Calculated properties

Compound & Symmetry & Case & Method & Remark & Theoretical lowest direct bandgap [eV] & observed \\
\hline
vacancy-ordered double perovskite rubidium hexabromopalladate(110) surface & - & 7.3 Å film & hybrid DFT (HSE06) & - & 2.009 & - \\
CsH & P63/mmc & (10-10) surface, 11.2 Å film & hybrid DFT (HSE06) & - & 2.337 & CsH (Fm-3m): band gap 4.4 eV (at zero pressure) \\
Bi4Sb2Se4Te5 & Cm & sheet, 1 layer & HSEsol & - & 1.393 & - \\
Si2GeSn & Ama2 & (100) surface, 6.0 Å film, hydrogen-capped & DFT-PBEsol & - & 1.242 & - \\
RhClI$_2$ & No. 12 & free-standing 2D crystal, 1 layer & MS0 & - & 2.016 & - \\
Y$_2$SrF$_8$(001) surface & No. 5 & 10.3 Å film & HSE12 & - & 9.137 & - \\
K2SrCd2O4 & C2/m & (010) surface, 5.6 Å film & DFT (r2SCAN) & - & 1.856 & - \\
calcium pyrotantalate (Ca$_2$Ta$_2$O$_7$) & No. 12 & - & optB86b-vdW & - & 4.784 & - \\
LuSbI$_6$ & No. 5 & free-standing 2D crystal, 1 layer & HSE06+D3 & - & 3.452 & - \\
Ba$_2$PN$_3$ & No. 2 & - & hybrid DFT (HSE06) & - & 3.068 & - \\
K$_2$BF$_6$(010) surface & No. 8 & 10.4 Å film & DFT-PBEsol & doubtful: the gap is so narrow that the bands may be crossed or inverted & 0.039 & - \\
TiHf$_2$Mg$_3$N$_6$ & No. 12 & - & DFT-PBEsol & - & 0.898 & - \\